At the DFT-PBEsol level, cubic perovskite strontium metasilicate (remark: without LO-TO splitting) shows a highest Γ-point phonon frequency of 625 1/cm. At the DFT-r2SCAN level, TiCr5 (C2/m) (-1.6% biaxial strain in the (010) plane) (remark: without LO-TO splitting) shows a highest Γ-point phonon frequency of 377 1/cm. According to PET-MAD-S 1.6 (machine-learned potential), orthorhombic PbMgPAs (I212121) (remark: without LO-TO splitting) has a highest Γ-point phonon frequency of 340 1/cm. According to DFT-r2SCAN, tetragonal PdPtHf4 (P4/mmm) (under uniaxial strain of +1.2% in the [001] direction) (remark: without LO-TO splitting) has a highest Γ-point phonon frequency of 175 1/cm.